Calculated properties

AgBiO2 (space group R-3m), +1.5% biaxial strain in the (0001) plane by PBE+D3(BJ) => V/N 19 Å³/atom